Computed values

monoclinic GePt2Si in Pm, #6 by PBE → electronic density of states near the Fermi level (within about 0.4 eV) 0.258 states/eV per atom